Simulation summary

PBE run on CdZnS2 [P3m1], (11-20) surface, 5.9 Å film finished: VBM depth below vacuum = 6.14 eV
HSE06@PBE run on GaCa4LiAs4(010) surface [Cm], 6.4-Å-thick slab finished: VBM depth below vacuum = 3.96 eV
PBEsol run on β-CrCsCl3(100) surface, 6.2-Å-thick slab (remark: not the ground state) finished: VBM depth below vacuum = 3.07 eV
PBEsol run on WTe2, selenium substitutional on tellurium in a sheet, 1 out of 24 finished: VBM depth below vacuum = 4.79 eV
PBEsol run on Sn2S3Se [Imm2], (110) surface, 15.7 Å film finished: VBM depth below vacuum = 5.87 eV
PBE run on SiGe3(11-20) surface [R3m], 4.0-Å-thick slab passivated with hydrogen finished: VBM depth below vacuum = 4.99 eV
PBE0@PBE run on Mg3SSeTe(11-20) surface [P3m1], 8.6-Å-thick slab finished: VBM depth below vacuum = 6.61 eV
PBE+D3(BJ) run on Al2MgH8 [P-3m1], two-dimensional crystal, 1 monolayer finished: VBM depth below vacuum = 7.83 eV
PBE run on NiMgO2(10-10) surface [R-3m], 3.5-Å-thick slab finished: VBM depth below vacuum = 4.88 eV
PBEsol run on AgP2(100) surface [P2_1/c], 11.3-Å-thick slab finished: VBM depth below vacuum = 4.05 eV
r2SCAN run on stannite CdCu2GeSe4(100) surface, 5.7-Å-thick slab finished: VBM depth below vacuum = 5.42 eV
PBEsol run on orthorhombic ScLaO3(001) surface, 11.3-Å-thick slab finished: VBM depth below vacuum = 5.58 eV